Calculations on Pb substituting for As in Cs2RbAsF6 [Fm-3m] (1 in 4) with HISS yield a calculated widest gap near the Fermi level of 3.535 eV, a calculated gap between filled and empty levels of 1.704 eV, a net spin moment of the cell of 1 μB and a largest spin moment on one atom of 0.277 μB.